{"compound": "Pd3PtGe4", "space_group": "No. 6", "method": "rSCAN", "remark": "doubtful: it includes the strain energy of another functional's geometry", "mixing energy relative to PtGe and PdGe in the Pnma structure [meV/atom]": -8.701}